DFT results

compound & symmetry & system & theory & cell volume per atom [Å³ per atom] \\
\hline
Cu2CN2 & I4/mmm & under biaxial strain of -0.75% in the (100) plane & WC & 11.9 \\